Task: estimate the DFT (PBEsol) result for Ge3Si2C (space group Cm).
Answer: average DOS within approximately ±0.4 eV of the Fermi level 0.104 states/eV per atom

Task: estimate the DFT (PBE) result for tin at the platinum position (Sn_Pt) in HfPtSe4 (space group P-3m1) (1 in 4) (remark: doubtful: the average over energy may be far from the value at the Fermi level itself, and can even change the other way).
Answer: average DOS within approximately ±0.4 eV of the Fermi level 0.104 states/eV per atom

Q: What does r2SCAN meta-GGA give for CoPt2NiSi4 (space group Pm)?
A: The average DOS within approximately ±0.4 eV of the Fermi level is 0.248 states/eV per atom.

Task: estimate the r2SCAN meta-GGA result for a neutral O interstitial in TiMoAl6 (space group C2/m) (24-atom cell).
Answer: average DOS within approximately ±0.4 eV of the Fermi level 0.302 states/eV per atom

Task: estimate the DFT-LDA result for Cu substituting for Ni (9-fold site) in YNiAl (space group P31m) (1 in 9).
Answer: average DOS within approximately ±0.4 eV of the Fermi level 0.717 states/eV per atom

Task: estimate the PBE+D3(BJ) result for As substituting for S (site 3 of 3) in WNbS3Te (space group P3m1) (16.7% As) (remark: doubtful).
Answer: average DOS within approximately ±0.4 eV of the Fermi level 0.657 states/eV per atom

Q: What does DFT (PBE) give for chlorine at the selenium position (Cl_Se) (next to 4 Mg and 2 Zn) in MgZnSe2 (space group P4/mmm) (1 in 16)?
A: The average DOS within approximately ±0.4 eV of the Fermi level is 0.053 states/eV per atom.

Task: estimate the DFT-LDA result for AlGaAs2 (space group P4/mmm).
Answer: average DOS within approximately ±0.4 eV of the Fermi level 0.436 states/eV per atom and ΔH_mix relative to AlAs (Fm-3m) and GaAs (Fm-3m) 3.178 meV per atom

Task: estimate the DFT (PBEsol) result for copper at the silver position (Cu_Ag) in L12-ordered AgAu3 (1 in 8).
Answer: average DOS within approximately ±0.4 eV of the Fermi level 0.290 states/eV per atom

Task: estimate the DFT (PBE) result for pyrite iridium disulphide.
Answer: average DOS within approximately ±0.4 eV of the Fermi level 0.666 states/eV per atom

Q: What does r2SCAN meta-GGA give for a neutral C vacancy (site 1 of 5) in TaSi4C5 (space group P3m1) (40-atom cell)?
A: The average DOS within approximately ±0.4 eV of the Fermi level is 0.153 states/eV per atom.

Task: estimate the r2SCAN meta-GGA result for Si substituting for C in Zr3CN2 (space group P-1) (1 in 4).
Answer: average DOS within approximately ±0.4 eV of the Fermi level 0.287 states/eV per atom

Task: estimate the DFT (PBE) result for Hf3TaSSe7 (space group Cm).
Answer: average DOS within approximately ±0.4 eV of the Fermi level 0.289 states/eV per atom

Q: What does GFN1-xTB (tight binding) give for antimony at the sulfur position (Sb_S) (site 4 of 8) in TaWMo2S8 (space group P3m1) (4.17% Sb) (remark: doubtful: it relaxed to a cell whose proportions differ from the given one's by over 8%)?
A: The average DOS within approximately ±0.4 eV of the Fermi level is 0.312 states/eV per atom.

Task: estimate the PBE+D3(BJ) result for neutral antisite sulfur on the molybdenum sublattice (S_Mo) (site 1 of 3) in NbMo3S7Se (space group P3m1) (36-atom cell).
Answer: average DOS within approximately ±0.4 eV of the Fermi level 0.301 states/eV per atom

Q: What does DFT (PBE) give for indium at the silicon position (In_Si) (site 1 of 4) in W3MoSi8 (space group P2/m) (12.5% In)?
A: The average DOS within approximately ±0.4 eV of the Fermi level is 0.244 states/eV per atom.

Q: What does DFT (PBE) give for a neutral carbon interstitial defect (C_i) in copper (27-atom cell)?
A: The average DOS within approximately ±0.4 eV of the Fermi level is 0.306 states/eV per atom.

Task: estimate the DFT (PBEsol) result for neutral antisite germanium on the silicon sublattice (Ge_Si) (next to 1 C) in Si3CGe2 (space group P3m1) (24-atom cell).
Answer: average DOS within approximately ±0.4 eV of the Fermi level 0.141 states/eV per atom

Task: estimate the RPBE result for a neutral N interstitial in YbC6 (space group P63/mmc) (56-atom cell).
Answer: average DOS within approximately ±0.4 eV of the Fermi level 0.191 states/eV per atom

Task: estimate the DFT (PBE) result for Ag4In2SnSb (space group Pmm2).
Answer: average DOS within approximately ±0.4 eV of the Fermi level 0.374 states/eV per atom

Task: estimate the DFT-LDA result for tetragonal WSi2 (space group I4/mmm).
Answer: average DOS within approximately ±0.4 eV of the Fermi level 0.125 states/eV per atom

Q: What does DFT (PBE) give for phosphorus at the carbon position (P_C) (next to 3 Mo and 3 Ti) in TiMo3Al2C2 (space group P3m1) (1 in 8)?
A: The average DOS within approximately ±0.4 eV of the Fermi level is 0.486 states/eV per atom.

Task: estimate the DFT (PBEsol) result for palladium (remark: doubtful).
Answer: average DOS within approximately ±0.4 eV of the Fermi level 1.586 states/eV per atom

Task: estimate the GFN1-xTB (tight binding) result for Si5Ge3 (space group P1).
Answer: average DOS within approximately ±0.4 eV of the Fermi level 0.172 states/eV per atom and ΔE_mix vs. Ia-3 Si and Ia-3 Ge -79.20 meV per atom

Q: What does WC give for zirconium at the titanium position (Zr_Ti) in Ti2CN (space group R-3m) (12.5% Zr)?
A: The average DOS within approximately ±0.4 eV of the Fermi level is 0.322 states/eV per atom.

Q: What does DFT-LDA give for BaGaAu4 (space group P6/mmm)?
A: The average DOS within approximately ±0.4 eV of the Fermi level is 0.278 states/eV per atom.

Q: What does AM05 give for HfNbCN (space group P4/mmm) (under +1.5% of biaxial strain in the (001) plane (on the ordered crystal's own axes))?
A: The average DOS within approximately ±0.4 eV of the Fermi level is 0.357 states/eV per atom.

Task: estimate the r2SCAN meta-GGA result for arsenic at the tellurium position (As_Te) (next to 1 Mo and 2 Re) in MoReS2Te2 (space group Imm2) (1 in 8).
Answer: average DOS within approximately ±0.4 eV of the Fermi level 0.349 states/eV per atom

Q: What does WC give for ZrCo6Si2Ge4 (space group P-6m2) (remark: doubtful: the average over energy may be far from the value at the Fermi level itself, and can even change the other way)?
A: The average DOS within approximately ±0.4 eV of the Fermi level is 0.695 states/eV per atom.

Task: estimate the r2SCAN+rVV10 result for CoAl3 (space group P4/mmm).
Answer: average DOS within approximately ±0.4 eV of the Fermi level 0.419 states/eV per atom

Task: estimate the DFT (PBEsol) result for SrHfSb6 (space group P4/mmm).
Answer: average DOS within approximately ±0.4 eV of the Fermi level 0.617 states/eV per atom

Q: What does r2SCAN+rVV10 give for TiCuAl4 (space group I4/mmm) (remark: doubtful)?
A: The average DOS within approximately ±0.4 eV of the Fermi level is 0.688 states/eV per atom.